{"formula": "C3H9In", "sg": "P42/n, tetragonal", "case": "at 1.5 GPa", "xc": "HSE06+D3(BJ)", "computed energy band gap [eV]": 5.21}
{"formula": "cubic ZnO2", "case": "+3% uniaxial strain along [110]", "xc": "r2SCAN", "V/N [Å^3/atom]": 9.8}
{"formula": "La3YAu4Pb4", "sg": "C2/m, monoclinic", "case": "on the lattice of La3YAu4Ge4", "xc": "PBEsol", "density of states within about 0.4 eV of the Fermi energy [states/eV per atom]": 0.527}
{"formula": "Ag2HgGeSe4", "sg": "Pmn21, orthorhombic", "case": "-1% biaxial strain in the (001) plane", "xc": "HSE06", "computed direct band gap [eV]": 0.611}